r²SCAN, against HSE06's band edges predicts that hydrogen at an interstitial site (Hᵢ) in Li₅NBr₂ (Immm, No. 71) has a donor depth below Ec of 0.62 eV, a defect acceptor level above the valence band edge of 2.71 eV and a distance of the deepest charge transition level from the closer band edge of 0.62 eV. r²SCAN+rVV10, against HSE06's band edges gives cadmium-site sodium (Na_Cd) in thallium cadmium chloride (TlCdCl₃) (Pnma, No. 62) a donor depth below Ec of 4.01 eV, a defect acceptor level above the valence band edge of 0.62 eV and a distance of the deepest charge transition level from the closer band edge of 0.62 eV. r²SCAN, against HSE06's band edges predicts that hydrogen at an interstitial site (Hᵢ) in ZrY₂Se₅ (Pnma, No. 62) has a donor depth below Ec of 0.72 eV, a defect acceptor level above the valence band edge of 0.90 eV and a distance of the deepest charge transition level from the closer band edge of 0.72 eV. r²SCAN, against HSE06's band edges predicts that hydrogen at an interstitial site (Hᵢ) in CuAcSe₂ (P2₁/c, No. 14) has a donor depth below Ec of 1.03 eV, an acceptor level of interstitial hydrogen above the valence-band maximum of 0.82 eV and a distance of the deepest charge transition level from the closer band edge of 0.82 eV. r²SCAN, against HSE06's band edges predicts that Sb on Te's site in Rb2Ba2Te3 (I213) has a donor depth below Ec of 2.45 eV, a defect acceptor level above the valence band edge of 1.42 eV and a distance of the deepest charge transition level from the closer band edge of 1.42 eV. r²SCAN+rVV10, against HSE06's band edges gives interstitial H in KYSiSe4 (P21) a donor depth below Ec of 1.38 eV, a defect acceptor level above the valence band edge of 1.74 eV and a distance of the deepest charge transition level from the closer band edge of 1.38 eV. r²SCAN, against HSE06's band edges gives hydrogen at an interstitial site (Hᵢ) in copper tantalum telluride (Cu₃TaTe₄) (P4̄3m, No. 215) a donor depth below Ec of 1.18 eV, an acceptor level of interstitial hydrogen above the valence-band maximum of 0.98 eV and a distance of the deepest charge transition level from the closer band edge of 0.80 eV. r²SCAN+rVV10, against HSE06's band edges predicts that hydrogen at an interstitial site (Hᵢ) in Cu₂SrSiSe₄ (Ama2, No. 40) has a donor depth below Ec of 2.03 eV, a defect acceptor level above the valence band edge of 0.35 eV and a distance of the deepest charge transition level from the closer band edge of 0.35 eV. r²SCAN+rVV10, against HSE06's band edges predicts that a vacancy on the sulfur sublattice (V_S) in SrTl₂XeS₂ (R3̄m, No. 166) has a donor depth below Ec of 1.27 eV, a defect acceptor level above the valence band edge of 2.60 eV and a distance of the deepest charge transition level from the closer band edge of 1.27 eV. r²SCAN+rVV10, against HSE06's band edges predicts that hydrogen at an interstitial site (Hᵢ) in CaCsSb (P4/nmm, No. 129) has a donor depth below Ec of 1.34 eV, an acceptor level of interstitial hydrogen above the valence-band maximum of 1.07 eV and a distance of the deepest charge transition level from the closer band edge of 1.07 eV. r²SCAN+rVV10, against HSE06's band edges predicts that P on S's site in YScS3 (Pnma) has a donor depth below Ec of 1.72 eV, an EA − EV of 1.01 eV and a distance of the deepest charge transition level from the closer band edge of 1.01 eV. r²SCAN, against HSE06's band edges predicts that hydrogen at an interstitial site (Hᵢ) in SnZnP₁₄ (Pnma, No. 62) has a donor depth below Ec of 0.48 eV, a defect acceptor level above the valence band edge of 1.40 eV and a distance of the deepest charge transition level from the closer band edge of 0.48 eV. r²SCAN+rVV10, against HSE06's band edges predicts that hydrogen at an interstitial site (Hᵢ) in Cu₂SiSe₃ (Cc, No. 9) has a donor depth below Ec of 1.05 eV, an acceptor level of interstitial hydrogen above the valence-band maximum of 0.39 eV and a distance of the deepest charge transition level from the closer band edge of 0.39 eV. r²SCAN+rVV10, against HSE06's band edges gives hydrogen at an interstitial site (Hᵢ) in cubic lithium bismuthide a donor depth below Ec of 0.73 eV, an acceptor level of interstitial hydrogen above the valence-band maximum of 0.08 eV and a distance of the deepest charge transition level from the closer band edge of 0.08 eV. r²SCAN+rVV10, against HSE06's band edges gives sulfur-site phosphorus (P_S) in TiCs₂S₃ (Cmcm, No. 63) a donor depth below Ec of 0.85 eV, an EA − EV of 1.37 eV and a distance of the deepest charge transition level from the closer band edge of 0.85 eV. r²SCAN+rVV10, against HSE06's band edges predicts that hydrogen at an interstitial site (Hᵢ) in CaNaAs (F4̄3m, No. 216) has a donor depth below Ec of 1.01 eV, an acceptor level of interstitial hydrogen above the valence-band maximum of 1.34 eV and a distance of the deepest charge transition level from the closer band edge of 1.01 eV. r²SCAN, against HSE06's band edges gives hydrogen at an interstitial site (Hᵢ) in zinc blende boron phosphide a donor depth below Ec of 0.73 eV, an acceptor level of interstitial hydrogen above the valence-band maximum of 1.23 eV and a distance of the deepest charge transition level from the closer band edge of 0.73 eV. r²SCAN+rVV10, against HSE06's band edges gives selenium-site arsenic (As_Se) in Cs₂SiSe₃ (C2/m, No. 12) a donor depth below Ec of 2.30 eV, an EA − EV of 1.44 eV and a distance of the deepest charge transition level from the closer band edge of 1.44 eV. r²SCAN+rVV10, against HSE06's band edges gives Se on Br's site in Na2HfBr6 (R-3) a donor depth below Ec of 3.31 eV, a defect acceptor level above the valence band edge of 1.98 eV and a distance of the deepest charge transition level from the closer band edge of 1.98 eV. r²SCAN, against HSE06's band edges gives sulfur-site phosphorus (P_S) in Ra₂SiS₄ (P2₁/m, No. 11) a donor depth below Ec of 3.09 eV, an EA − EV of 1.78 eV and a distance of the deepest charge transition level from the closer band edge of 1.78 eV. r²SCAN+rVV10, against HSE06's band edges predicts that hydrogen at an interstitial site (Hᵢ) in Cu₂AgI₃ (Imm2, No. 44) has a donor depth below Ec of 2.06 eV, an acceptor level of interstitial hydrogen above the valence-band maximum of 1.09 eV and a distance of the deepest charge transition level from the closer band edge of 1.09 eV. r²SCAN, against HSE06's band edges predicts that N on O's site in Tl2U2O7 (Imma) has a donor depth below Ec of 2.02 eV, a defect acceptor level above the valence band edge of 1.37 eV and a distance of the deepest charge transition level from the closer band edge of 1.37 eV. r²SCAN, against HSE06's band edges predicts that Pt on Ta's site in Pb3Ta4O13 (R3m) has a donor depth below Ec of 3.31 eV, a defect acceptor level above the valence band edge of 0.88 eV and a distance of the deepest charge transition level from the closer band edge of 1.01 eV. r²SCAN, against HSE06's band edges predicts that aluminum-site magnesium (Mg_Al) in zinc thioaluminate (ZnAl₂S₄) (Fd3̄m, No. 227) has a donor depth below Ec of 3.43 eV, a defect acceptor level above the valence band edge of 0.43 eV and a distance of the deepest charge transition level from the closer band edge of 0.43 eV. r²SCAN+rVV10, against HSE06's band edges gives hydrogen at an interstitial site (Hᵢ) in ZnCuCsS₂ (I4̄m2, No. 119) a donor depth below Ec of 1.10 eV, a defect acceptor level above the valence band edge of 1.59 eV and a distance of the deepest charge transition level from the closer band edge of 1.10 eV.